Computed values

We ran PET-OMat-S+D3(BJ) (machine-learned potential) on Sr<sub>3</sub>SiO (Imma) (+1% (100) biaxial strain) and found that its ΔE vs. the undeformed cell is 1.878 meV atom⁻¹ and its average in-plane stress (tensile positive) is 1.142 GPa.
We ran MACE-MPA-0 (machine-learned potential) on Rb<sub>2</sub>LiCrI<sub>6</sub> (P-3m1) (-1.5% (0001) biaxial strain) and found that its ΔE vs. the undeformed cell is 1.351 meV atom⁻¹ and its average in-plane stress (tensile positive) is -0.374 GPa.
When Ba<sub>2</sub>WO<sub>5</sub> (Pnma) (+0.5% (001) biaxial strain) is calculated with DFT (r2SCAN), the ΔE vs. the undeformed cell is 0.231 meV atom⁻¹ and the average in-plane stress (tensile positive) is 0.753 GPa.
When Au (Fm-3m) (+0.75% biaxial strain in the (111) plane) is calculated with EAM (force field), the ΔE vs. the undeformed cell is 1.139 meV atom⁻¹ and the average in-plane stress (tensile positive) is 1.410 GPa.
We ran MACE-MPA-0 (machine-learned potential) on UCuAs<sub>2</sub> (P4/nmm) (+1% (001) biaxial strain) and found that its ΔE vs. the undeformed cell is 1.784 meV atom⁻¹ and its average in-plane stress (tensile positive) is 1.503 GPa.
We ran MACE-MPA-0 (machine-learned potential) on YSc2In2N5 (R3m) (+1.5% uniaxial strain along [0001]) and found that its ΔE vs. the undeformed cell is 2.781 meV atom⁻¹ and its applied uniaxial stress (σ > 0 for tension) is 4.656 GPa.
We ran PET-OMat-S (machine-learned potential) on Bi<sub>3</sub>SbV<sub>4</sub>O<sub>16</sub> (P2) (+0.8% (100) biaxial strain) and found that its ΔE vs. the undeformed cell is 0.586 meV atom⁻¹ and its average in-plane stress (tensile positive) is 0.823 GPa.
We ran DFT (LDA) on LiNbO3-type ZnGeO3 (R3c) (-1.6% biaxial strain in the (11-20) plane) and found that its ΔE vs. the undeformed cell is 5.783 meV atom⁻¹ and its average in-plane stress (tensile positive) is -6.285 GPa.
When GeSe2 (Fdd2) (-2.4% biaxial strain in the (100) plane) is calculated with DFT (PBEsol), the ΔE vs. the undeformed cell is 4.899 meV atom⁻¹ and the average in-plane stress (tensile positive) is -1.071 GPa.
We ran DFT (PBEsol) on Pb<sub>4</sub>GeS<sub>2</sub>Se<sub>3</sub> (R-3m) (-1% (11-20) biaxial strain) and found that its ΔE vs. the undeformed cell is 1.850 meV atom⁻¹ and its average in-plane stress (tensile positive) is -1.162 GPa.
When SnGe<sub>6</sub>Se<sub>3</sub>Te<sub>4</sub> (R3m) (+1.5% (0001) biaxial strain) is calculated with r2SCAN+rVV10, the ΔE vs. the undeformed cell is 3.329 meV atom⁻¹ and the average in-plane stress (tensile positive) is 1.380 GPa.
We ran DFT (PBEsol) on La<sub>3</sub>Cu<sub>3</sub>Bi<sub>4</sub> (I-43d) (+2% strain applied along the [110] axis) and found that its ΔE vs. the undeformed cell is 3.411 meV atom⁻¹ and its applied uniaxial stress (σ > 0 for tension) is 2.205 GPa.
When MgB4 (Pnma) (+3.6% biaxial strain in the (001) plane) is calculated with DFT (r2SCAN), the ΔE vs. the undeformed cell is 21.36 meV atom⁻¹ and the average in-plane stress (tensile positive) is 10.50 GPa.
When TaTiSi<sub>4</sub> (P2/c) (+1.5% (100) biaxial strain) is calculated with PET-OMat-S (machine-learned potential), the ΔE vs. the undeformed cell is 6.804 meV atom⁻¹ and the average in-plane stress (tensile positive) is 4.910 GPa.
We ran PET-MAD-S 1.6 (machine-learned potential) on LiScPdGe (P-43m) (-1.5% (111) biaxial strain) and found that its ΔE vs. the undeformed cell is 4.182 meV atom⁻¹ and its average in-plane stress (tensile positive) is -2.770 GPa.
We ran PET-OMat-S (machine-learned potential) on L12 Pd3Sn (Pm-3m) (-3% biaxial strain in the (001) plane, other dimensions held) and found that its ΔE vs. the undeformed cell is 32.70 meV atom⁻¹ and its average in-plane stress (tensile positive) is -11.51 GPa.
When Sr<sub>3</sub>GeO (Pnma) (-0.75% (001) biaxial strain) is calculated with CHGNet 0.3.0+D3(BJ) (machine-learned potential), the ΔE vs. the undeformed cell is 0.442 meV atom⁻¹ and the average in-plane stress (tensile positive) is -0.386 GPa.
We ran hybrid DFT (HSE06) on Ge<sub>6</sub>SnSi<sub>3</sub>C<sub>6</sub> (Pm) (+2% (001) biaxial strain) (remark: doubtful: two programs disagree under PBEsol) and found that its ΔE vs. the undeformed cell is 12.53 meV atom⁻¹.
We ran DFT (PBEsol) on Sn<sub>2</sub>Ge<sub>5</sub>Se<sub>3</sub>Te<sub>4</sub> (Cm) (+3% (100) biaxial strain) and found that its ΔE vs. the undeformed cell is 13.72 meV atom⁻¹ and its average in-plane stress (tensile positive) is 2.639 GPa.
When In<sub>3</sub>GaP<sub>3</sub>Sb (Cm) (-3% strain applied along the [010] axis) is calculated with DFT (PBEsol), the ΔE vs. the undeformed cell is 6.078 meV atom⁻¹ and the applied uniaxial stress (σ > 0 for tension) is -2.473 GPa.
When ZnY2Pd3 (P4/mmm) (+2% biaxial strain in the (001) plane) is calculated with PET-OMat-S (machine-learned potential), the ΔE vs. the undeformed cell is 4.666 meV atom⁻¹ and the average in-plane stress (tensile positive) is 1.937 GPa.
When CdZnTe2 (P-4m2) (+1% uniaxial strain along [110]) is calculated with PET-OMAD-S (machine-learned potential), the ΔE vs. the undeformed cell is 0.306 meV atom⁻¹ and the applied uniaxial stress (σ > 0 for tension) is 0.320 GPa.
When Hf3ZrO8 (P-4m2) (-3% biaxial strain in the (001) plane, other dimensions held) is calculated with SevenNet-l3i5 (machine-learned potential), the ΔE vs. the undeformed cell is 36.99 meV atom⁻¹ and the average in-plane stress (tensile positive) is -17.83 GPa.
We ran MACE-MPA-0 (machine-learned potential) on V<sub>2</sub>Pt<sub>3</sub> (Immm) (-1.5% (100) biaxial strain) and found that its ΔE vs. the undeformed cell is 9.354 meV atom⁻¹ and its average in-plane stress (tensile positive) is -6.890 GPa.
When InGa<sub>4</sub>AlN<sub>6</sub> (P3) (-1% strain applied along the [0001] axis) is calculated with r2SCAN+D3(BJ), the ΔE vs. the undeformed cell is 1.207 meV atom⁻¹ and the applied uniaxial stress (σ > 0 for tension) is -3.186 GPa.
When BiO<sub>2</sub> (C2/c) (-3% (100) biaxial strain) is calculated with DFT (PBEsol) (remark: doubtful: two programs disagree under PBEsol), the ΔE vs. the undeformed cell is 14.74 meV atom⁻¹.
When CrMnPt6 (P4/mmm) (-1% biaxial strain in the (110) plane) is calculated with SevenNet-0 (machine-learned potential), the ΔE vs. the undeformed cell is 2.020 meV atom⁻¹ and the average in-plane stress (tensile positive) is -2.078 GPa.
When InAlS<sub>3</sub> (R3c) (+2% (0001) biaxial strain) is calculated with MACE-MPA-0 (machine-learned potential), the ΔE vs. the undeformed cell is 8.009 meV atom⁻¹ and the average in-plane stress (tensile positive) is 3.141 GPa.
We ran CHGNet 0.3.0 (machine-learned potential) on LaAu6Si2 (P4/mmm) (+1.6% biaxial strain in the (001) plane) and found that its ΔE vs. the undeformed cell is 1.054 meV atom⁻¹ and its average in-plane stress (tensile positive) is 0.565 GPa.
We ran DFT (r2SCAN) on Sc4C3 (I-43d) (+1% biaxial strain in the (001) plane) and found that its ΔE vs. the undeformed cell is 1.844 meV atom⁻¹ and its average in-plane stress (tensile positive) is 2.234 GPa.
We ran rVV10 on Na<sub>2</sub>H<sub>11</sub>PO<sub>8</sub> (Pmn2<sub>1</sub>) (+1.5% strain applied along the [100] axis) and found that its ΔE vs. the undeformed cell is 0.283 meV atom⁻¹ and its applied uniaxial stress (σ > 0 for tension) is 0.637 GPa.
We ran PET-OMat-S (machine-learned potential) on Pb6STe5 (C2/m) (-2% biaxial strain in the (010) plane) and found that its ΔE vs. the undeformed cell is 5.847 meV atom⁻¹ and its average in-plane stress (tensile positive) is -1.442 GPa.